[DFT (PBEsol)] α-cristobalite SiO2(101) with 4.9 single silanols per nm², band of the antisymmetric deformation of CH3 bonded to C (6 modes per cell) at the reacting site after the step O-HfCl3* + tBuOH → O-HfCl2(OtBu)* + HCl (earlier: HfCl4 binds at O-H and loses Cl as HCl), 1.6 nm² cell (remark: not checked against measurements; the product may have lower forms): infrared intensity (per cell, field normal to the surface) = 8.3 km/mol